DFT results

## C7H10CuF6NS2 [C2/c]
r²SCAN+rVV10 results
occupation n_2p per C atom: 2.6
VBM-referenced center of mass of the occupied C 2p partial DOS: -5.04 eV
occupation n_3p per S atom: 4.2
VBM-referenced center of mass of the occupied S 3p partial DOS: -1.99 eV
occupation n_2p per F atom: 5.4
VBM-referenced center of mass of the occupied F 2p partial DOS: -5.79 eV

## YLiCs2F6 [Fm-3m, No. 225]
r2SCAN meta-GGA results
principal component of the electric field gradient at the cesium site: 0.00 ×10²¹ V/m²
principal component of the electric field gradient at the lithium site: 0.00 ×10²¹ V/m²
principal component of the electric field gradient at the yttrium site: 0.00 ×10²¹ V/m²
principal component of the electric field gradient at the fluorine site: 2.16 ×10²¹ V/m²
F quadrupolar asymmetry parameter ηQ: 0.00

## CuBaF5 [C2/m, No. 12]
r²SCAN shifted to the HSE06 gap results
static refractive index n(0): 1.74
ε∞: 3.02
optical constant n at 589 nm: 1.80
optical anisotropy Δn in the long-wavelength limit: 0.216
refractive-index anisotropy at 589 nm: 0.286
Abbe's number: 14

## Zn2Li3 [R-3m, No. 166]
r2SCAN meta-GGA results
σ_abs/V for a small spherical nanoparticle in water at λ = 400–700 nm: 46 μm²/μm³
σ_abs/V for a small spherical nanoparticle in water at λ = 700–1350 nm: 3.2 μm²/μm³

## PmP3O9 [Cc, No. 9]
r2SCAN meta-GGA results
formation enthalpy: -2.7 eV atom⁻¹

## NpK2CsO4 [C2/m, No. 12]
r2SCAN meta-GGA results
local magnetic moment on Np: 1.72 μ_B

## Al8Ir4Sc3 [Fm-3m, No. 225]
r2SCAN meta-GGA results
first-neighbor distance r(Ir–Al): 2.52 Å
first-neighbor distance r(Sc–Ir): 2.60 Å

## C4H8Br4O2Sn [Pbcn]
r²SCAN+rVV10 results
occupation n_2p per C atom: 2.8
VBM-referenced center of mass of the occupied C 2p partial DOS: -5.17 eV
occupation n_2p per O atom: 4.5
VBM-referenced center of mass of the occupied O 2p partial DOS: -4.60 eV
occupation n_4p per Br atom: 5.4
VBM-referenced center of mass of the occupied Br 4p partial DOS: -1.03 eV

## UCu3K2S5 [Cmcm, No. 63]
r2SCAN meta-GGA results
DOS at the Fermi level: 0.30 per eV per atom

## C14H14MoO6 [P-1, No. 2]
r²SCAN+rVV10 results
mean Mo Bader volume: 13.2 Å³
mean H Bader volume: 6.0 Å³
mean C Bader volume: 9.3 Å³
mean O Bader volume: 17.6 Å³

## α-MgCl2 [R-3m]
r²SCAN+rVV10 results
average net Bader charge per Mg atom: 1.74 e
average net Bader charge per Cl atom: -0.87 e

## C10H14N2O3 [P-1, No. 2]
r²SCAN+rVV10 results
cell volume per atom: 8 A^3/atom

## GeSi2P4 [P-42m]
r2SCAN meta-GGA results
interband contribution to ε2 at 0.5 eV: 0.92
interband contribution to ε2 at 0.75 eV: 1.1
interband contribution to ε2 at 1 eV: 1.5
interband contribution to ε2 at 1.25 eV: 1.9
interband contribution to ε2 at 1.5 eV: 2.4
interband contribution to ε2 at 2 eV: 4.2

## BaPdPt [Imma]
r2SCAN meta-GGA results
NN Pt–Pt separation: 2.80 Å
first-neighbor distance r(Pd–Pt): 2.83 Å
first-neighbor distance r(Ba–Pd): 3.29 Å

## CsSb4F13 [I-4, No. 82]
HSE06 hybrid DFT results
calculated bandgap: 6.0 eV

## BaSiP2O8 [C2/m, No. 12]
r²SCAN + SOC results
valence-band spin splitting: 0.00 meV
coefficient α of the SOC-induced valence-band spin splitting: 0.00 eV Å
spin splitting of the conduction band: 0.00 meV
k-linear conduction-band spin-splitting coefficient: 0.00 eV Å

## C18H24CdN10O6 [P-1]
r²SCAN+rVV10 shifted to the HSE06 gap results
direct optical absorption onset E_onset at 1 μm⁻¹: 4.74 eV
calculated excess of the optical onset over the energy gap: 0.08 eV
direct optical absorption onset E_onset at 10 μm⁻¹: 5.79 eV
direct contribution to the absorption coefficient at 589 nm: 0.00 per μm
ideal solar cell efficiency for a 0.5 μm thick absorber with direct absorption only: 0.0 %

## Ca3Sr5Si4 [Pm, No. 6]
HSE06 hybrid DFT results
calculated direct band gap: 0.84 eV
calculated E_gap with SO coupling: 0.84 eV

## Al3Au2NiZr3 [P-62m, No. 189]
r2SCAN meta-GGA results
mean Zr Bader volume: 14.5 Å³
mean Ni Bader volume: 24.8 Å³
mean Au Bader volume: 29.9 Å³
mean Al Bader volume: 10.3 Å³

## perovskite KMgF3 [Pm-3m]
r2SCAN meta-GGA results
first-order pressure coefficient of the electronic gap: 101 meV/GPa
calculated band-gap deformation potential dE_g/d ln V: -7.90 eV
calculated volume deformation potential of the minimum direct band gap: -7.90 eV
hydrostatic bulk modulus: 78.1 GPa
experiment: bulk modulus = 75.6 GPa (perovskite, single crystal, 298 K, adiabatic, ultrasonic pulse)

## Fe2NiGa [P4/mmm]
r2SCAN meta-GGA results
formation enthalpy: -0.2 eV atom⁻¹

## K3BS3O12 [Ibca, No. 73]
r2SCAN meta-GGA results
bulk modulus K: 29 GPa

## Ir3Zn5 [Cmmm]
r2SCAN meta-GGA results
σ_abs/V for a small spherical nanoparticle in water at λ = 400–700 nm: 17 μm²/μm³
σ_abs/V for a small spherical nanoparticle in water at λ = 700–1350 nm: 6.2 μm²/μm³

## Ba2PdTeO6 [C2/m]
r2SCAN meta-GGA results
maximum spin moment within an atomic sphere: 1.21 μ_B

## UCuPb2S5 [Cmc21, No. 36]
HSE06 hybrid DFT results
calculated bandgap: 1.3 eV

## YAgSb2 [P4/nmm]
r2SCAN meta-GGA results
interband contribution to ε2 at 0.5 eV: 28
interband contribution to ε2 at 0.75 eV: 18
interband contribution to ε2 at 1 eV: 13
interband contribution to ε2 at 1.25 eV: 14
interband contribution to ε2 at 1.5 eV: 17
interband contribution to ε2 at 2 eV: 16

## YAgAl2 [R-3m]
r2SCAN meta-GGA results
real part of the dielectric function at 633 nm: 1.6
ε2 at 633 nm: 19

## Tl3LiS2 [C2/m, No. 12]
r²SCAN+rVV10 results
hole effective mass at 14° from the c axis: 0.59 mₑ
mh at 14° to the (100) plane normal: 1.9 mₑ
hole effective mass along the b axis: 3.9 mₑ

## GaZn [C2/m, No. 12]
r2SCAN meta-GGA results
DOS at the Fermi level: 0.27 per eV per atom

## Ti2MnNa2Se6 [C2/m, No. 12]
r2SCAN meta-GGA results
average net Bader charge per Na atom: 0.86 e
average net Bader charge per Mn atom: 1.19 e
average net Bader charge per Ti atom: 1.77 e
average net Bader charge per Se atom: -1.07 e

## SnBiF7 [P21/c, No. 14]
r2SCAN meta-GGA results
occupation n_6s per Bi atom: 1.9
VBM-referenced center of mass of the occupied Bi 6s partial DOS: -6.83 eV
occupation n_6p per Bi atom: 0.9
VBM-referenced center of mass of the occupied Bi 6p partial DOS: -4.16 eV
occupation n_5s per Sn atom: 0.5
VBM-referenced center of mass of the occupied Sn 5s partial DOS: -6.60 eV

## C12H16O4 [P-1]
r²SCAN+rVV10 results
occupation n_2p per C atom: 2.8
VBM-referenced center of mass of the occupied C 2p partial DOS: -4.28 eV
occupation n_1s per H atom: 0.7
VBM-referenced center of mass of the occupied H 1s partial DOS: -4.57 eV
occupation n_2p per O atom: 4.5
VBM-referenced center of mass of the occupied O 2p partial DOS: -3.13 eV